DFT results

With M06-2X, we obtain for β-silver orthovanadate a calculated bandgap energy of 5.08 eV. With PBEsol+DMFT, we obtain for TiPt$_{3}$Zn$_{2}$ in P4/mmm, No. 123 a calculated bandgap energy of 0.00 eV.